crystal; space group; system; functional; result
SrPbO2; C2/c; -; r2SCAN+rVV10; "change of the mean refractive index with pressure 12.52 10⁻³ per GPa; largest stress-optic coefficient 18.83 per TPa; largest acousto-optic figure of merit for longitudinal sound 23.88 10⁻¹⁵ s³/kg; largest Brillouin figure n⁷p²/ρv 886 10⁻⁹ m² s/kg"
zinc-blende magnesium sulphide; -; temperature: 300; hybrid DFT (HSE06); lattice thermal conductivity along c at 300 K by the Boltzmann equation in HSE06 42.28 W/(m K)
Mn2GaGe(101); P2_1; -; DFT (r2SCAN); work function 4.64 eV
Y3GaO6; Cmc2_1; -; Boltzmann equation in the hybrid HSE06; "share of the lattice thermal conductivity that is tunnelling between modes at 300 K by the Boltzmann equation in HSE06 9.60 %; ratio of the best direction's lattice thermal conductivity to the worst's at 300 K by the Boltzmann equation in HSE06 1.78; lattice thermal conductivity in its worst direction at 300 K by the Boltzmann equation in HSE06 3.50 W/(m K); mean width of the phonons, as a share of their frequency, in HSE06 at 300 K 2.0 %; mean lattice thermal conductivity in HSE06 at 300 K 4.79 W/(m K)"
Sc5MoN6; C2/m; -; DFT (r2SCAN); bulk modulus 224 GPa
BiCuTe2; P3m1; temperature: 300; r2SCAN+rVV10; lattice thermal conductivity along c at 300 K by the Boltzmann equation in r2SCAN 1.22 W/(m K)
In7GeIrO8; F-43m; -; r2SCAN+rVV10; volume 15.3 Å³/atom
Hf3MoZn2; Cmmm; -; DFT (r2SCAN); volume 18.1 Å³/atom